G0W0 from r2SCAN (with r2SCAN's spin-orbit coupling added) gives AlBaBO4 (P63) a theoretical least direct gap by G0W0 with spin-orbit coupling of 7.45 eV and a theoretical excess of the least direct gap over the band gap by G0W0 with spin-orbit coupling of 0.12 eV.
r2SCAN meta-GGA gives RhAlPr2O6 (R-3) a shear modulus of 83 GPa and a Young's modulus of 219 GPa.
r2SCAN+rVV10 gives MoTe2 (P21/m) a magnetic moment of 0.00 μB/atom.
r2SCAN meta-GGA gives Cs2HgRhF6 (Fm-3m) a bulk modulus of 35 GPa.
r2SCAN+rVV10 predicts that Bi4La4O3S8F (I-42m) has a volume of 22.2 Å³/atom.
r2SCAN+U predicts that CoMn(SeO3)2 (P21/c) has a largest atomic moment of 4.24 μB, a magnetisation of 0.00 T and a lead of parallel spins over the best other order of -13 meV per magnetic atom.
r2SCAN meta-GGA predicts that RuNi2Li3O6 (C2/m) has a formation energy of -1.60 eV/atom.
r2SCAN meta-GGA gives Al2CoNa3O6 (C2/m) a density of 4.12 g/cm³, an energy above competing phases of 18 meV/atom and a cohesive energy of 5.07 eV/atom.
r2SCAN+rVV10 predicts that Gd2SeBr2 (R-3m) has a volume of 28.2 Å³/atom.
r2SCAN+rVV10 gives CsFeSe2 (I-4m2) a magnetic moment of 0.00 μB/atom.
HSE06 hybrid DFT gives BeBaSe2 (I-42d) a theoretical band gap of 2.52 eV.
r2SCAN linear response, mean field gives NaFeAs (P4/nmm) a mean-field Néel temperature by linear response of 332 K.
r2SCAN meta-GGA gives PtFeSi (Pnma) a largest atomic moment of 2.64 μB, a magnetisation of 0.00 T, a size of the spin polarisation at Fermi level of 0.0 % and a lead of parallel spins over the best other order of -17 meV per magnetic atom.
r2SCAN+U gives MoGdSr2O6 (P21/c) a formation energy of -3.03 eV/atom.
r2SCAN with spin-orbit coupling in second variation predicts that FeAgCs2F6 (P4/mmm) has an orbital moment of the most magnetic atom in r2SCAN of 0.010 μB.
r2SCAN meta-GGA predicts that LuFeCo (P4122) has a magnetic moment of 1.09 μB/atom.
r2SCAN+U predicts that WCoLaNaO6 (P21) has a magnetic moment of 0.00 μB/atom.
r2SCAN meta-GGA gives ThMnF8 (Amm2) a magnetic moment of 0.00 μB/atom.
r2SCAN meta-GGA gives Pb2YOsO6 (C2/m) a density of 9.35 g/cm³ and a cohesive energy of 5.37 eV/atom.
HSEsol gives RhNaK2Cl6 (P-3m1) a theoretical least direct gap of 3.60 eV, a density of 2.53 g/cm³ and an energy above competing phases of 1 meV/atom.
DFT (PBE) predicts that NiV6Te (Pm-3) has a density of 7.33 g/cm³, an energy above competing phases of 100 meV/atom, a cohesive energy of 5.00 eV/atom and a states at Fermi level of 1.69 per eV per atom.
HSEsol gives TlMgKAs2 (I-4m2) a theoretical band gap of 0.15 eV.
r2SCAN+rVV10 predicts that TaI3Br2 (P63/mmc) has a static dielectric constant of 5.3.
r2SCAN+rVV10 predicts that TaCuNa2Te4 (I222) has a magnetic moment of 0.00 μB/atom.